Calculated properties

orthorhombic TiCoGeSi (Pmn2$_1$) was studied in DFT-LDA (remark: doubtful: it includes the strain energy of another functional's geometry), where its formation energy from the elements equals -0.5 eV/atom.

monoclinic Cu$_3$AgCd$_2$Si$_2$S$_8$ (C2) was studied in DFT (PBEsol), where its formation energy from the elements equals -0.5 eV/atom.

Within DFT-LDA, tetragonal Co$_2$Rh$_5$Pt (I4/mmm) (remark: doubtful: it includes the strain energy of another functional's geometry) is found to have a formation energy from the elements of 0.1 eV/atom.

hexagonal FeTe (P6$_3$/mmc) was studied in AM05, where its formation energy from the elements equals 0.0 eV/atom.

rhombohedral Sn$_3$CuPd$_2$ (R-3c) was studied in SevenNet-l3i5 (machine-learned potential), where its formation energy from the elements equals -0.3 eV/atom.

Within r2SCAN meta-GGA, orthorhombic Pt$_5$Al (Cmmm) is found to have a formation energy from the elements of -0.5 eV/atom.

Within DFT (PBEsol), hexagonal Co$_7$Pt (P-6m2) is found to have a formation energy from the elements of 0.0 eV/atom.

Within RPA@r2SCAN, cubic ScPd$_2$Sb (Fm-3m) is found to have a formation energy from the elements of -0.9 eV/atom.